Simulation summary

tetragonal Ru$_{4}$Sc$_{3}$Ti [P4/mmm] was studied in r2SCAN meta-GGA, where its volume-normalised absorption cross-section of a small spherical particle in water over 400–700 nm equals 11 μm²/μm³ and its volume-normalised absorption cross-section of a small spherical particle in water over 700–1350 nm equals 8.6 μm²/μm³.

tetragonal GaScZr$_{2}$ [P4/mmm] was studied in r2SCAN meta-GGA, where its volume-normalised absorption cross-section of a small spherical particle in water over 400–700 nm equals 17 μm²/μm³ and its volume-normalised absorption cross-section of a small spherical particle in water over 700–1350 nm equals 4.0 μm²/μm³.

tetragonal Al$_{2}$MgZr [P4/mmm] was studied in r2SCAN meta-GGA, where its volume-normalised absorption cross-section of a small spherical particle in water over 400–700 nm equals 14 μm²/μm³ and its volume-normalised absorption cross-section of a small spherical particle in water over 700–1350 nm equals 6.2 μm²/μm³.

Within r2SCAN meta-GGA, orthorhombic CeIn$_{2}$Ru [Cmcm] is found to have a volume-normalised absorption cross-section of a small spherical particle in water over 400–700 nm of 14 μm²/μm³ and a volume-normalised absorption cross-section of a small spherical particle in water over 700–1350 nm of 4.9 μm²/μm³.

Within r2SCAN meta-GGA, orthorhombic AlBaGa$_{2}$Pd$_{2}$ [Cmcm] is found to have a volume-normalised absorption cross-section of a small spherical particle in water over 400–700 nm of 20 μm²/μm³ and a volume-normalised absorption cross-section of a small spherical particle in water over 700–1350 nm of 6.2 μm²/μm³.

Mg2CuAu [No. 225] was studied in r2SCAN meta-GGA, where its volume-normalised absorption cross-section of a small spherical particle in water over 400–700 nm equals 10 μm²/μm³ and its volume-normalised absorption cross-section of a small spherical particle in water over 700–1350 nm equals 2.8 μm²/μm³.

Within r2SCAN meta-GGA, rhombohedral Ca$_{2}$Pt$_{3}$Si [R-3m] is found to have a volume-normalised absorption cross-section of a small spherical particle in water over 400–700 nm of 21 μm²/μm³ and a volume-normalised absorption cross-section of a small spherical particle in water over 700–1350 nm of 4.9 μm²/μm³.

triclinic As$_{4}$RhSi$_{4}$ [P1] was studied in r2SCAN meta-GGA, where its volume-normalised absorption cross-section of a small spherical particle in water over 400–700 nm equals 5.6 μm²/μm³ and its volume-normalised absorption cross-section of a small spherical particle in water over 700–1350 nm equals 7.4 μm²/μm³.

Within r2SCAN meta-GGA, orthorhombic CTeTi$_{3}$ [Cmcm] is found to have a volume-normalised absorption cross-section of a small spherical particle in water over 400–700 nm of 17 μm²/μm³ and a volume-normalised absorption cross-section of a small spherical particle in water over 700–1350 nm of 5.8 μm²/μm³.

La5B2N6 [C2/m] was studied in r2SCAN meta-GGA, where its volume-normalised absorption cross-section of a small spherical particle in water over 400–700 nm equals 7.5 μm²/μm³ and its volume-normalised absorption cross-section of a small spherical particle in water over 700–1350 nm equals 5.1 μm²/μm³.

rhombohedral BiIn$_{2}$Zn [R3m] was studied in r2SCAN+rVV10, where its volume-normalised absorption cross-section of a small spherical particle in water over 400–700 nm equals 8.9 μm²/μm³ and its volume-normalised absorption cross-section of a small spherical particle in water over 700–1350 nm equals 2.7 μm²/μm³.

rhombohedral Pr$_{2}$Zn$_{17}$ [R-3m] was studied in r2SCAN meta-GGA, where its volume-normalised absorption cross-section of a small spherical particle in water over 400–700 nm equals 8.7 μm²/μm³ and its volume-normalised absorption cross-section of a small spherical particle in water over 700–1350 nm equals 4.2 μm²/μm³.

Within r2SCAN+rVV10, TaMoSe4 [P-6m2] is found to have a volume-normalised absorption cross-section of a small spherical particle in water over 400–700 nm of 6.4 μm²/μm³ and a volume-normalised absorption cross-section of a small spherical particle in water over 700–1350 nm of 1.8 μm²/μm³.

Within r2SCAN meta-GGA, hexagonal NdNiP [P6$_{3}$/mmc] is found to have a volume-normalised absorption cross-section of a small spherical particle in water over 400–700 nm of 19 μm²/μm³ and a volume-normalised absorption cross-section of a small spherical particle in water over 700–1350 nm of 7.4 μm²/μm³.

hexagonal LaPd$_{9}$Sr$_{2}$ [P6$_{3}$/mmc] was studied in r2SCAN meta-GGA, where its volume-normalised absorption cross-section of a small spherical particle in water over 400–700 nm equals 17 μm²/μm³ and its volume-normalised absorption cross-section of a small spherical particle in water over 700–1350 nm equals 4.9 μm²/μm³.

Within r2SCAN meta-GGA, Mo3Zn3N [Fd-3m] is found to have a volume-normalised absorption cross-section of a small spherical particle in water over 400–700 nm of 9.5 μm²/μm³ and a volume-normalised absorption cross-section of a small spherical particle in water over 700–1350 nm of 2.9 μm²/μm³.